Formula, Space group, System, Method, Average DOS within approximately ±0.4 eV of the Fermi level [states/eV per atom]
SrPtZn, No. 129, "neutral Sr antisite on the Zn site, cell size N_atoms = 24", r2SCAN+SOC, 0.349